DFT results

According to r2SCAN+rVV10, planar-constrained hexagonal h-GaN with 8.33% of the cations replaced by La (epitaxially strained to the (0001) plane of the wurtzite phase at +2% biaxial strain, single Ga44La4N48 SQS) (remark: not checked against measurements) has a film energy relative to the wurtzite-type film of 431.5 meV per formula unit.
According to LDA, layered hexagonal (held flat) Al0.67Sc0.33N with Ga on 8.33% of the cation sites (clamped to the wurtzite phase's (0001) plane at 0% biaxial strain, one quasi-random Al28Sc16Ga4N48 cell) (remark: not checked against measurements) has a film energy relative to the wurtzite-type film of 198.8 meV per formula unit.
According to GGA-PBEsol, planar-constrained hexagonal h-GaN with 41.7% of the cations replaced by Sc (epitaxially strained to the (0001) plane of the wurtzite phase at 0% biaxial strain, single Ga28Sc20N48 SQS) (remark: not checked against measurements) has a film energy relative to the wurtzite-type film of 240.2 meV per formula unit.
At the GGA-PBEsol level, layered hexagonal (held flat) AlN with In on 16.7% of the cation sites (clamped to the wurtzite phase's (0001) plane at -1% biaxial strain, one quasi-random Al40In8N48 cell) (remark: not checked against measurements) shows a film energy relative to the wurtzite-type film of 549.7 meV per formula unit.
At the HSE06 on r2SCAN+rVV10 geometries level, planar-constrained hexagonal h-AlN with 27.1% of the cations replaced by Sc (epitaxially strained to the (0001) plane of the wurtzite phase at 0% biaxial strain, single Al35Sc13N48 SQS) (remark: not checked against measurements) shows a film energy relative to the wurtzite-type film of 271.6 meV per formula unit.
At the r2SCAN+rVV10 level, planar-constrained hexagonal h-ZnO with 33.3% of the cations replaced by Mg (epitaxially strained to the (0001) plane of the wurtzite phase at +2% biaxial strain, single Zn32Mg16O48 SQS) (remark: not checked against measurements) shows a film energy relative to the wurtzite-type film of 97.6 meV per formula unit.
According to r2SCAN+rVV10, planar-constrained hexagonal h-GaN with 8.33% of the cations replaced by B (epitaxially strained to the (0001) plane of the wurtzite phase at -1% biaxial strain, single Ga44B4N48 SQS) (remark: not checked against measurements) has a film energy relative to the wurtzite-type film of 521.9 meV per formula unit.
At the GGA-PBEsol level, planar-constrained hexagonal h-GaN with 33.3% of the cations replaced by In (epitaxially strained to the (0001) plane of the wurtzite phase at +1% biaxial strain, single Ga32In16N48 SQS) (remark: not checked against measurements) shows a film energy relative to the wurtzite-type film of 452.4 meV per formula unit.
According to GGA-PBEsol, planar-constrained hexagonal h-GaN with 50% of the cations replaced by Sc (epitaxially strained to the (0001) plane of the wurtzite phase at -1% biaxial strain, single Ga24Sc24N48 SQS) (remark: not checked against measurements) has a film energy relative to the wurtzite-type film of 211.9 meV per formula unit.
According to GGA-PBEsol, planar-constrained hexagonal h-GaN with 8.33% of the cations replaced by Y (epitaxially strained to the (0001) plane of the wurtzite phase at +3% biaxial strain, single Ga44Y4N48 SQS) (remark: not checked against measurements) has a film energy relative to the wurtzite-type film of 351.9 meV per formula unit.
According to r2SCAN+rVV10, planar-constrained hexagonal h-GaN with 8.33% of the cations replaced by Gd (epitaxially strained to the (0001) plane of the wurtzite phase at -3% biaxial strain, single Ga44Gd4N48 SQS) (remark: not checked against measurements) has a film energy relative to the wurtzite-type film of 597.7 meV per formula unit.
According to HSE06 on r2SCAN+rVV10 geometries, planar-constrained hexagonal h-Al0.75Sc0.25N with 16.7% of the cations replaced by Ga (epitaxially strained to the (0001) plane of the wurtzite phase at +3% biaxial strain, single Al28Sc12Ga8N48 SQS) (remark: not checked against measurements) has a film energy relative to the wurtzite-type film of 155.2 meV per formula unit.
At the HSE06 on r2SCAN+rVV10 geometries level, planar-constrained hexagonal h-AlN with 33.3% of the cations replaced by Lu (epitaxially strained to the (0001) plane of the wurtzite phase at +1% biaxial strain, single Al32Lu16N48 SQS) (remark: not checked against measurements) shows a film energy relative to the wurtzite-type film of 273.0 meV per formula unit.
According to HSE06 on r2SCAN+rVV10 geometries, layered hexagonal (held flat) AlN with Zn on 8.33% of the cation sites and Si on 8.33% of the cation sites (clamped to the wurtzite phase's (0001) plane at +3% biaxial strain, one quasi-random Al40Zn4Si4N48 cell) (remark: not checked against measurements) has a film energy relative to the wurtzite-type film of 249.5 meV per formula unit.
According to r²SCAN, planar-constrained hexagonal h-Al0.67Sc0.33N with 16.7% of the cations replaced by B (epitaxially strained to the (0001) plane of the wurtzite phase at -3% biaxial strain, single Al24Sc16B8N48 SQS) (remark: not checked against measurements) has a film energy relative to the wurtzite-type film of 251.6 meV per formula unit.
According to r²SCAN, layered hexagonal (held flat) AlN with Gd on 16.7% of the cation sites (clamped to the wurtzite phase's (0001) plane at -1% biaxial strain, one quasi-random Al40Gd8N48 cell) (remark: not checked against measurements) has a film energy relative to the wurtzite-type film of 490.6 meV per formula unit.